ScAl₂Si in No. 129 by GGA-PBE => calculated density 3.13 g/cc, energy of cohesion 4.25 eV atom⁻¹, D(EF) 0.33 per eV per atom
Ba5CaIn2O2 in I4/mmm by r²SCAN+rVV10 => calculated density 5.28 g/cc, signed distance to the hull of all other phases (positive above) 70 meV per atom, energy of cohesion 3.87 eV atom⁻¹, D(EF) 0.80 per eV per atom
MnV2O4 in Fd-3m by GGA-PBE => calculated density 4.81 g/cc, signed distance to the hull of all other phases (positive above) 17 meV per atom, energy of cohesion 5.90 eV atom⁻¹, D(EF) 0.56 per eV per atom; vs measured: density 4.7 g/cm³ (cubic spinel, pycnometry)
Ni₁₂Si₅ in No. 87 by r²SCAN => calculated density 7.51 g/cc, signed distance to the hull of all other phases (positive above) 3 meV per atom, energy of cohesion 5.14 eV atom⁻¹, D(EF) 0.41 per eV per atom